DFT results

Compound	Space group	System	Method	Mean isomer shift against InSb [mm/s]
YSb3Te6	P21/m	121Sb Mössbauer spectrum	r²SCAN+rVV10	-5.80